{"formula": "unpassivated Mo(110) surface", "case": "reaction W(CO)6 → W(CO)5* + CO* (dissociative adsorption), 1.12 nm² cell", "xc": "transition-state theory on RPBE//r2SCAN+rVV10", "remark": "r2SCAN+rVV10 missed its lab check on barriers", "log10 of the rate coefficient in s⁻¹ for crossing the barrier out of the adsorbed state at 100 °C": 9.3, "log10 of the rate coefficient in s⁻¹ for crossing the barrier out of the adsorbed state at 200 °C": 10.0, "log10 of the rate coefficient in s⁻¹ for crossing the barrier out of the adsorbed state at 300 °C": 10.4, "log10 of the rate coefficient in s⁻¹ for crossing the barrier out of the adsorbed state at 400 °C": 10.7}
{"formula": "intermediate of the gas-phase ligand exchange Rh(Me-amd)(CO)2 + AlH3 → RhH(CO)2 + AlH2(Me-amd)", "case": "singlet, with both the old and the new bonds; Me-amd: N,N'-dimethylacetamidinate", "xc": "ωB97X-D3(BJ)", "Rh-N bond length (bond that breaks during the reaction) [Å]": 2.07, "Mayer bond index of the Rh-N bond that the reaction cleaves": 0.38, "Al-H bond length (bond that breaks during the reaction) [Å]": 1.83, "Mayer bond index of the Al-H bond that the reaction cleaves": 0.36, "Rh–H distance (bond formed in the reaction) [Å]": 1.65, "MBO(Rh–H) for the bond formed during the reaction": 0.58}
{"formula": "Pd segregated at the Σ5 (210)[001] symmetric tilt grain boundary in fcc Cu", "case": "one solute atom per 0.86 nm²", "xc": "r2SCAN", "remark": "not checked against measurements", "free-surface segregation energy, ΔE_seg^FS, relative to substitutional solute in bulk Cu, with the solute where cleavage leaves it (negative = segregation favored) [eV]": -0.06}
{"formula": "the reaction cyclo[C(CHCH)CHCHCHCH]* → cyclo[C(CHC)CHCHCHCH]* + H* on Ru(10-11)", "xc": "rev-vdW-DF2", "carbon-hydrogen distance in the activated complex (bond being broken) [Å]": 1.61, "magnitude of the imaginary frequency at the transition state in the rigid-slab approximation [1/cm]": 852, "q_ads(TS), net Bader charge [e]": -0.86, "ZPVE correction to the forward barrier height [eV]": -0.13}